Computed values

HISS+SOC predicts that the (100) surface of LaRhSn3 (space group I4mm) (4.7 Å film) (remark: doubtful: it includes the strain energy of another functional's geometry) has a surface energy γ of 0.9 J m-2.

r²SCAN predicts that the (0001) face of Sr3CoC3N3 (space group P63/m) (slab thickness = 10.7 Å) has a surface energy γ of 0.7 J m-2.

HSE06 gives the (100) face of Pd4BiAs3 (space group Imm2) (slab thickness = 9.7 Å) (remark: doubtful: it includes the strain energy of another functional's geometry) a surface energy γ of 0.6 J m-2.

PBEsol gives the (10-10) face of Fe2Co (space group P-3m1) (slab thickness = 10.3 Å) a surface energy γ of 3.0 J m-2.

GAM predicts that the (10-10) face of Cu7Zn2 (space group P-62m) (slab thickness = 6.0 Å) (remark: doubtful: it includes the strain energy of another functional's geometry) has a surface energy γ of 1.2 J m-2.

r²SCAN gives the (001) face of MgRh2Si (space group Cmcm) (slab thickness = 17.5 Å) a surface energy γ of 2.0 J m-2.

PBEsol predicts that the (101) face of ScAgAs2 (space group P4/nmm) (slab thickness = 10.7 Å) has a surface energy γ of 1.2 J m-2.

CHGNet 0.3.0 (machine-learned potential) gives the (111) face of Ca2Rh (space group Fm-3m) (slab thickness = 7.9 Å) a surface energy γ of 0.5 J m-2.

HSE06 predicts that the (001) face of Pb2O3 (dilead trioxide) (space group Pnma) (slab thickness = 11.7 Å) (remark: doubtful: the cells may differ in a second way, such as a distortion that only some of them made, so their differences needn't come from the stated change) has a surface energy γ of 0.4 J m-2.

PET-MAD-S 1.6 (machine-learned potential) gives the (11-20) face of ordered Cd0.4Zn0.6Se (space group R3m) (slab thickness = 4.1 Å) a surface energy γ of 0.3 J m-2.

r²SCAN predicts that the (110) face of TiPt2Cu (space group P4/mmm) (slab thickness = 9.1 Å) has a surface energy γ of 1.5 J m-2.

r²SCAN gives the (101) face of Fe3B2 (space group P4/mbm) (slab thickness = 7.5 Å) (remark: doubtful) a surface energy γ of 3.0 J m-2.